Simulation summary

crystal, symmetry, case, method, remark, reciprocal of the direction-averaged inverse hole effective mass [m_0]
Ge2SiN4, Cc, "-1.5% biaxial strain in the (001) plane, other dimensions held", PBE+D3(BJ), doubtful, 1.387